Crystal & Space group & Theory & Enthalpy of formation [eV per atom] \\
\hline
Al4GaP5 & R3m & r2SCAN+rVV10 & -0.68 \\
LiMg4Cu4Ge4 & P-43m & r2SCAN+rVV10 & -0.18 \\